Simulation summary

Si(OEt)4 adsorbed on Ir(111), with a quarter layer of O in fcc hollows (2×2), coverage 0.98 per nm², intact
functional: r²SCAN+rVV10
remark: at best metastable, as a reacted form is lower in r2SCAN+rVV10
deformation energy of the surface: 0.02 eV
deformation energy of the adsorbate: 0.27 eV
interaction energy of the deformed adsorbate and surface: -1.76 eV
nonlocal dispersion term of the adsorption energy: -1.04 eV

amorphous InGaZnO4 with a low mass density of 5.53 g cm⁻³, O atom (neighbours Zn at 2.04 Å (which has 5 O), Zn at 2.06 Å (4 O), In at 2.07 Å (5 O), In at 2.10 Å (5 O)), defect-free, quenched sample 3, 1 eV broadening, energy scale calibrated to ZnO's measured peak
functional: r²SCAN with a full core hole
remark: such values missed their lab check; a learned potential made the glass
onset of the O K-edge absorption (where the cross-section reaches 0.25 Mb): 531.75 eV
centroid of the O K-edge absorption (over 528 to 548 eV): 538.30 eV
peak energy of the O K-edge absorption (1st of 4 peaks): 533.4 eV
peak energy of the O K-edge absorption (2nd of 4 peaks): 535.1 eV
peak energy of the O K-edge absorption (3rd of 4 peaks): 537.2 eV
peak energy of the O K-edge absorption (4th of 4 peaks): 544.9 eV

gas-phase ion-pair formation e⁻ + acac → CH3CCHC(O)CH3⁺ + O⁻ + e⁻, parent molecule: the neutral radical of the acetylacetonato ligand
functional: PBE0-D3(BJ)//ωB97X-D3(BJ)
remark: not checked against measurements
thermochemical threshold energy at 0 K: 11.56 eV

Si [Fd-3m], Ti on Si's site at the 90° Shockley partial, Burgers vector 1/6⟨112⟩, line along ⟨110⟩, glide plane (111), core structure: glide set, with the double-period reconstruction, one defect per 15.4 Å of line
functional: r²SCAN
remark: this method missed its lab check
binding energy to the dislocation (positive if they attract, charge 0): 1.02 eV
binding energy to the dislocation (positive if they attract, charge -1): 1.23 eV

Cu2O(100) with 5.6 bridging OH per nm² (a model of copper's native oxide), trimethylaluminium adsorbed, 1.43 nm² cell
functional: r²SCAN+rVV10
shortest distance from the molecule's Al to the surface's O: 1.95 Å
net Bader charge of the adsorbed molecule: 0.02 e

the aqueous equilibrium [Ru(HO2)(OH)3(H2O)2] + H2O2 ⇌ [Ru(HO2)2(OH)2(H2O)2] + H2O, ligand, in any protonation state: peroxide
functional: LC-ωPBE-D3(BJ)/SMD//B3LYP-D4 with no outer waters
remark: not checked against measurements, and ωB97M-V/SMD's mean absolute error on binding constants is 8.1 log units
log10 of the equilibrium constant at 25 °C: 2.6

clean TiN(100), (benzene)(1,3-cyclohexadiene)ruthenium adsorbed on a full inhibitor layer of acetic acid (bound by AcOH → C2H3O2* + ½ H2; 5.6 per nm²), less one molecule per cell,, 1.78 nm² cell, gas at 10 Pa
functional: transition-state theory on r²SCAN+rVV10
remark: not checked against measurements; its electronic state is in doubt; with estimated vibrations
log10 of the equilibrium fractional coverage by the intact molecule, ignoring reactions (250 °C): -4.0

amorphous In-Zn oxide (In:Zn = 2:1), O atom (bonded to 2 In and 2 Zn at 1.91 to 2.17 Å), defect-free, quenched sample 1
functional: r²SCAN
remark: such values missed their lab check; a learned potential made the glass
quadrupole coupling C_Q of ¹⁷O: -1.49 MHz
field-gradient asymmetry η: 0.61

a-SiO2 with an OH site density of 4.1 sites/nm², reaction O-H* + Ru(tmm)(CO)3 → O-Ru(CO)3(tmm·H)* (Ru(tmm)(CO)3 = tricarbonyl(trimethylenemethane)ruthenium) at a full inhibitor layer of (tert-butyl)(dimethylamino)dimethylsilane (bound by SiMe2(tBu)(NMe2) + H* → SiC6H15* + C2H7N; 2.1 per nm²), 1.45 nm² cell, gas at 10 Pa
functional: transition-state theory on ωB97M-V//r²SCAN+rVV10
remark: not checked against measurements; from a constrained structure, not a true saddle; one patch of a glass that a learned potential made; the product can fall back, so it assumes a further step that takes 1 s; the slab has a lower form; with estimated vibrations
log10 of the net rate per site in s⁻¹, ignoring competing reactions (150 °C): -15.8
log10 of the net rate per site in s⁻¹, ignoring competing reactions (250 °C): -15.5
log10 of the net rate per site in s⁻¹, ignoring competing reactions (350 °C): -15.3

pair of identically oriented InSe monolayers undergoing interlayer slip from AbbA BccB to AbbA CaaC stacking, at -1% biaxial strain, sites lettered from the bottom, anions in capitals
functional: r²SCAN+rVV10
remark: not checked against measurements
peak interlayer shear stress: 284 MPa
2D elastic constant C11 of one layer: 62.8 N/m
2D elastic constant C12 of one layer: 19.0 N/m

clean Mo(110), MoO2Cl2 adsorbed on a full inhibitor layer of methanethiol (bound by MeSH → CH3S* + ½ H2; 7.8 per nm²), less one molecule per cell,, 1.54 nm² cell
functional: r²SCAN+rVV10
remark: not checked against measurements; the inhibitors move aside, over an unknown barrier
molecular adsorption energy (negative if bound): -2.63 eV

clean W(110), C atom (in C8H10O2Ru; bonded to O and Ru, and to 3 W of the surface; C-O 1.31 Å, C-Ru 2.03 Å, C-surface W 2.19 to 2.33 Å) of reacted tricarbonyl(2,3-dimethylbutadiene)ruthenium (split into C8H10O2Ru (on W) and CO (on W)), coverage 0.88 per nm²
functional: r²SCAN on r²SCAN+rVV10 geometries
remark: other products may be lower
Bader charge of C (ground state): 0.03 e
Bader charge of C (with the core hole, counting its charge): -0.57 e
adsorbate's gain of Bader electrons with the core hole (which overstates the charge transfer): 1.05

electron-attachment-induced fragmentation of vapor-phase IrI(CO)3 into Ir(CO)3⁻ and neutral I
functional: ωB97M-V//ωB97X-D3(BJ)
remark: not checked against measurements
thermochemical threshold energy at 0 K: 0.53 eV

gaseous RhCp(CO), name: carbonyl(cyclopentadienyl)rhodium
functional: CCSD(T)//ωB97X-D3(BJ)
remark: not checked against measurements; a ground state's spin is unsure
vertical ionization energy: 7.03 eV
adiabatic ionization energy: 6.84 eV
vertical electron affinity: 1.22 eV
adiabatic electron affinity: 1.56 eV

AlH2(N,N′-dimethylacetamidinate) adsorbed on Al/Ir-terminated IrAl(110), Me-amd: N,N'-dimethylacetamidinate
functional: optB88-vdW//rev-vdW-DF2
remark: the same calculation in rev-vdW-DF2 missed its lab check; a bond is so stretched that an adsorbate may be little more than its pieces
adsorption energy (negative if bound): -3.75 eV
formation energy (against Al(s), CH4(g), NH3(g) and H2(g)): 0.09 eV

nickeline (NiAs), r2SCAN structure
functional: HSE
remark: the lattice has imaginary phonons at 295 K in one or more functionals
mean Fermi velocity: 10.1 ×10⁵ m/s